AgMgAuSiTe$_4$ (I$\bar{4}$), temperature: 600, bands: hse06, carriers: electrons, doping: 19
functional: AMSET without the carriers' screening of phonons (r2SCAN's bands fitted to HSE06's, with spin-orbit coupling)
electron mobility at 600 K (AMSET): 153 cm²/Vs
second-best-axis μ$_n$ at 600 K computed with AMSET: 143 cm²/Vs
relative contribution of polar optical phonons to electron scattering in the pure crystal at 600 K: 93 %
polar optical phonon scattering rate of electrons in the pure crystal at 600 K: 56.6 per ps
AMSET carrier mobility at an n-type doping level of 10¹⁹ cm⁻³ and T = 600 K: 95 cm²/Vs
electron conductivity σ$_n$ at 600 K (10¹⁹ electrons/cm³, AMSET): 153 S/cm

Sn$_2$GeTe$_3$ (Pnma)
functional: AMSET without the carriers' screening of phonons (r2SCAN's bands fitted to HSE06's, with spin-orbit coupling)
electron mobility at 600 K (AMSET): 91 cm²/Vs
Seebeck coefficient calculated with AMSET at 600 K and an electron concentration of 10¹⁹ cm⁻³: -309 μV/K
second-best-axis μ$_n$ at 600 K computed with AMSET: 19 cm²/Vs
polar optical phonon scattering rate of electrons in the pure crystal at 600 K: 61.1 per ps
relative contribution of polar optical phonons to electron scattering in the pure crystal at 600 K: 81 %
electron conductivity σ$_n$ at 600 K (10¹⁹ electrons/cm³, AMSET): 131 S/cm